At the rev-vdW-DF2 level, the reaction Cu(hfac)(cod)* → Cu(CF3C(O)CC(CF3)O)(cod)* + H* on Al/Cu-terminated η2-CuAl(001) (axes b < c < a) (cod: 1,5-cyclooctadiene, hfac: hexafluoroacetylacetonate) (remark: this method puts whole depositions too far uphill; an adsorbed state has a lower form, perhaps behind a barrier) shows a reaction energy E_rxn, non-interacting separate adsorbates of 0.80 eV.

According to RPBE//rev-vdW-DF2, the reaction CH3CH2OH* → CH2CH2OH* + H* on Ir(111) precovered with 2.9 CH2CHCH2 per nm² (1.03 nm² cell) (remark: not checked against measurements) has a reaction energy E_rxn, non-interacting separate adsorbates of 0.84 eV.

At the RPBE//rev-vdW-DF2 level, CCHCC* dissociation to CCCC* + H* on the RuAl(110) surface exposing both Al and Ru (remark: not checked against measurements) shows a reaction energy E_rxn, non-interacting separate adsorbates of 0.33 eV.